DFT results

According to DFT-HSE06, a substitutional N impurity at the O site (N_O) in low quartz (SiO2) (charge 0, spin 1/2, about C1 symmetry, nucleus: N with 2 Si at 1.70 to 1.71 Å, part of the defect and with the most spin) has a PAW-sphere p spin population of the atom of 0.545 electrons.

According to DFT-HSE06, a vacancy–B defect pair (V_N–B_Si) in β-Si3N4 (charge -1, spin 1/2, on the N site with 3 Si at a mean 1.73 Å, about Cs symmetry, nucleus: N with 3 Si at 1.71 to 1.80 Å, 1.8 Å from the atom with the most spin, mean of 2 alike) (remark: this charge is never the stable one) has a PAW-sphere p spin population of the atom of 0.015 electrons.

At the DFT-HSE06 level, Fe on Ga's site next to a vacancy of Ga in wurtzite GaN (P63mc) (charge -2, spin 3, about C1 symmetry, nucleus: N with 3 Ga at 1.92 to 1.93 Å, 3.88 Å from the atom with the most spin) shows a PAW-sphere p spin population of the atom of 0.543 electrons.

According to DFT-HSE06, a substitutional Au impurity at the Hf site (Au_Hf) in monoclinic HfO2 (P21/c) (charge +2, spin 1/2, about C1 symmetry, nucleus: O with 1 Au at 2.07 Å and 3 Hf at 2.23 to 2.54 Å, 2.55 Å from the atom with the most spin) has a PAW-sphere p spin population of the atom of 0.050 electrons.